According to r2SCAN+rVV10, a single Cl adatom on the Mo(110) surface has a shortest interatomic distance to Mo at the top of the lowest hopping barrier of 2.49 Å, a saddle-point height over the outermost atom of the clean surface, lowest-energy hopping path of 2.11 Å, a q_Bader at the saddle point of the easiest hop of -0.63 e and an abs(ms) of the adatom from Hirshfeld partitioning, saddle point of the lowest-barrier hop of 0.00 Bohr magnetons.